* lone Cu adatom on an Pd-doped Cu(100) surface (1/4 of top-layer sites substituted): transition-state theory on RPBE with r²SCAN+rVV10's prefactor (remark: not checked against measurements; the added element's arrangement is assumed; the prefactor is assumed, and may be tenfold off) rate per path of exchange with a surface atom (25 °C) 0.018 s⁻¹, rate per path of exchange with a surface atom (100 °C) 14 s⁻¹, rate per path of exchange with a surface atom (250 °C) 26000 s⁻¹, rate per path of exchange with a surface atom (400 °C) 1.7e+06 s⁻¹
* a-C:H (36 at.% H, C96H54), one Kr atom, bottleneck of one supercell, 24-atom C ring, centered 1.75 Å from the nearest atom of the pristine host, shortest guest–host distance 2.17 Å for Kr···H: r²SCAN on r²SCAN+rVV10 geometries (remark: not checked against measurements; the glass is a bond-switching model) barrier to permeation (highest point of the easiest path through the glass, relative to the free gas) 2.51 eV, barrier to diffusion (highest point of the easiest path through the glass, relative to the lowest site) 2.49 eV
* amorphous Si36N22C28H54 (SiCN:H, [H] = 39 at.%), reaction Si-H + NH3 → Si-NH2 + H2 of one molecule with one Si-H bond, a single 1.49 Å bond taken as typical, Si under attack has 2 Si–H and 2 Si–C bonds, leaving H is bonded to 1 Si: r²SCAN on r²SCAN+rVV10 geometries (remark: barely checked against measurements; the glass is a bond-switching model; probably about 0.2 eV too low, to judge by coupled cluster on molecules; includes a lasting rearrangement of the glass) transition-state energy (relative to the free gas and the empty glass) 2.00 eV
* SiOCN (amorphous, 11 at% H, model formula Si40O40N18C10H14), one Kr atom, at one cell's bottleneck, in a ring of 8 Si, 1 C, 2 N and 5 O atoms, centred 2.12 Å from the nearest atom of the undisturbed glass, closest contact Kr to H 2.40 Å, at the transition state: r²SCAN+rVV10 (remark: the glass is a bond-switching model) Bader charge of Kr 0.01 e, largest displacement of an atom of the glass 0.32 Å, strain energy of the glass 0.27 eV
* clean (100) surface of silicon with p(2×2) ordering of buckled dimers, surface Si atom (bonded to 3 Si, and to C of the adsorbate; 0.2 Å below the adsorbate-free surface's top heavy atom) beside reacted GaMe3 (split into C2H6Ga (on Si) and CH3 (on Si)), surface coverage 0.85 nm⁻²: r²SCAN ΔSCF on r²SCAN+rVV10 geometries (remark: its lab check passed, but had no case like this; other products may be lower) core-level Si 2p3/2 binding energy (from the vacuum level of the adsorbate-free surface, calibrated to one measured line) 104.36 eV, core-level Si 2p3/2 binding-energy shift (relative to the substrate's own line) 0.11 eV, initial-state part of the Si 2p3/2 shift (relative to the substrate's own line) -0.11 eV, final-state (screening) part of the Si 2p3/2 shift (relative to the substrate's own line) 0.22 eV
* Zn-covered Co(0001) surface (atomic Zn adlayer), A = 0.85 nm²: r²SCAN+rVV10//rev-vdW-DF2 (remark: not checked against measurements; lies above a mixture of thinner and denser layers in rev-vdW-DF2; its magnetic state may differ from rev-vdW-DF2's) mean adsorption energy per adsorbate (negative if bound) (9.4 per nm²) -1.94 eV
* amorphous ternary oxide containing indium and gallium in a mole ratio of 3 to 1, In atom (bonded to 6 O; 2.89 Å from the defect) at interstitial H (charge -1; as a hydroxyl; nearest metals Ga at 2.5 Å, In at 2.6 Å, In at 2.9 Å, Ga at 3.0 Å and In at 3.1 Å): r2SCAN meta-GGA (remark: not checked against measurements; a learned potential made the glass; metals trap two of the electrons, and in HSE06 such forms are almost never as stable as charge +1; without the cell's charged background, about 0.2 eV higher per unit of positive charge; with the core hole its sign may differ) initial-state In 1s binding-energy shift (relative to its element's mean in the defect-free film) 0.15 eV, initial-state In 1s binding-energy shift (relative to the same atom without the defect) 0.06 eV
* wurtzite GaN with 8.33% B on the cation sublattice, stress-free, Ga44B4N48 SQS supercell, one configuration: DFT (PBEsol) (remark: not checked against measurements) static permittivity perpendicular to c (at fixed strain) 10.24, static permittivity along c (at fixed strain) 11.44
* gas-phase reaction MgHCl → MgCl + H: CCSD(T)//PBE0-D3(BJ) (remark: not checked against measurements) bond dissociation enthalpy at 298 K 291.6 kJ/mol
* Ru (0001), bare, reaction AlEt3 → AlEt2* + Et* (AlEt3 = triethylaluminium) at a full inhibitor layer of aniline (bound by aniline → C6H6N* + ½ H2; 1.9 per nm²), less one molecule per cell,, supercell area of 1.57 nm²: r²SCAN+rVV10 (remark: an unconfirmed saddle) Bader charge of the reacting Ru atom at the transition state 0.08 e, Bader charge of the reacting Al atom at the transition state 2.09 e, Bader charge of the reacting C atom at the transition state -0.25 e
* α-cristobalite SiO2(101) at a single-silanol coverage of 4.9 groups/nm², etch step (*O)2Si(OH)2 + HCOOH(g) → (*O)Si(OCHO)(OH)2 + *OH (HCOOH breaking the Si-O back bond; once the site has reacted with 1 H2O), in-plane cell area of 1.63 nm²: HSE06-D3(BJ)//r²SCAN+rVV10 with a CCSD(T) cluster correction (remark: not checked against measurements) adsorption energy before reaction (negative if bound) -0.83 eV, reaction energy (from the separated reactants to the product) 0.06 eV
* gaseous TiCl3I, name: trichloroiodotitanium: ωB97M-V//ωB97X-D3(BJ) change in the cation's energy on relaxing from the neutral's geometry -0.38 eV, change in the anion's energy on relaxing from the neutral's geometry -0.54 eV
* nitrogen substituting for oxygen in amorphous indium gallium zinc oxide (In:Ga:Zn = 1:4:1), on the O site with neighbors Zn (1.96 Å), Zn (1.98 Å), Ga (2.02 Å) and In (2.17 Å) in the pristine host: HSE06 hybrid DFT (remark: a learned potential made the glass; not checked against measurements, and a related check on crystals missed; one site in one model; includes a lasting rearrangement of the glass) transition level above valence band (+1/-1) 2.01 eV
* AlCl(AsH3) → Al(AsH3) + Cl (gas phase): B2GP-PLYP-D3(BJ)//ωB97X-D3(BJ) (remark: not checked against measurements) bond dissociation energy at 0 K 5.02 eV
* gaseous Sn(nBu)Cl3: PBE0-D3(BJ) dipole moment 4.07 D, HOMO energy -8.62 eV, calculated HOMO-LUMO gap 6.69 eV, zero-point energy 330.7 kJ/mol, standard entropy at 298 K 474 J/(mol K), harmonic wavenumber of the strongest infrared band 379 cm-1
* gaseous SiH3(NCO)⁺, doublet, cation of: (isocyanato)silane: ωB97X-D3(BJ) zero-point energy 0.979 eV, highest harmonic wavenumber 2344 cm-1